| crystal | symmetry | case | method | result |
|---|---|---|---|---|
| HgNaSe | C2/m | - | r²SCAN | electron band mass 0.36 mₑ |
| epsilon-InSe | - | uniaxial [11-20] strain of +1.2% | r²SCAN+D3(BJ) | volume per atom 29.7 Å³ per atom |